DFT results

## orthorhombic Lu2BN2 in Cmcm
r2SCAN results
optical transmission window width above the lowest-energy plasmon: 0.00 eV
spectral bandwidth of optical hyperbolicity: 0.97 eV
chroma C*: 7
color coordinate L*: 57
a* (+ red, − green): -1
CIE b*: -7

## rhombohedral MgZr2CF4 in R-3m
r2SCAN+rVV10 results
optical transmission window width above the lowest-energy plasmon: 0.05 eV
spectral bandwidth of optical hyperbolicity: 2.09 eV
chroma C*: 44
color coordinate L*: 77
a* (+ red, − green): 2
CIE b*: 44

## orthorhombic CsRbAu in Pnma
r2SCAN results
optical transmission window width above the lowest-energy plasmon: 0.00 eV
spectral bandwidth of optical hyperbolicity: 0.00 eV
chroma C*: 48
color coordinate L*: 54
a* (+ red, − green): 34
CIE b*: 34

## BaN2 in I4/mmm
r2SCAN+D3 results
optical transmission window width above the lowest-energy plasmon: 0.40 eV
spectral bandwidth of optical hyperbolicity: 0.25 eV
chroma C*: 34
color coordinate L*: 95
a* (+ red, − green): -11
CIE b*: 33

## monoclinic YCBr in C2/m
r2SCAN+rVV10 results
optical transmission window width above the lowest-energy plasmon: 0.06 eV
spectral bandwidth of optical hyperbolicity: 2.07 eV
chroma C*: 16
color coordinate L*: 62
a* (+ red, − green): 4
CIE b*: 15

## Pt4Al5Si3 in I-42m
r2SCAN results
optical transmission window width above the lowest-energy plasmon: 0.00 eV
spectral bandwidth of optical hyperbolicity: 0.00 eV
chroma C*: 57
color coordinate L*: 84
a* (+ red, − green): 5
CIE b*: 57

## AcB6 in Pm-3m
r2SCAN results
optical transmission window width above the lowest-energy plasmon: 0.29 eV
spectral bandwidth of optical hyperbolicity: 0.00 eV
chroma C*: 22
color coordinate L*: 42
a* (+ red, − green): 15
CIE b*: -16

## YSeS in P21/c
r2SCAN+rVV10 results
optical transmission window width above the lowest-energy plasmon: 0.44 eV
spectral bandwidth of optical hyperbolicity: 0.19 eV
chroma C*: 18
color coordinate L*: 74
a* (+ red, − green): -1
CIE b*: 18

## rhombohedral Rb2H in R-3m
r2SCAN+rVV10 results
optical transmission window width above the lowest-energy plasmon: 1.25 eV
spectral bandwidth of optical hyperbolicity: 0.95 eV
chroma C*: 31
color coordinate L*: 57
a* (+ red, − green): 4
CIE b*: 31

## rhombohedral Na5CN2 in R-3m
r2SCAN results
optical transmission window width above the lowest-energy plasmon: 7.60 eV
spectral bandwidth of optical hyperbolicity: 0.57 eV
chroma C*: 9
color coordinate L*: 91
a* (+ red, − green): -6
CIE b*: 7

## SrCaHg2 in Fm-3m
r2SCAN results
optical transmission window width above the lowest-energy plasmon: 0.00 eV
spectral bandwidth of optical hyperbolicity: 0.00 eV
chroma C*: 8
color coordinate L*: 84
a* (+ red, − green): 6
CIE b*: 6

## rhombohedral YMgS2 in R-3m
r2SCAN+rVV10 results
optical transmission window width above the lowest-energy plasmon: 0.00 eV
spectral bandwidth of optical hyperbolicity: 0.67 eV
chroma C*: 17
color coordinate L*: 46
a* (+ red, − green): 16
CIE b*: 6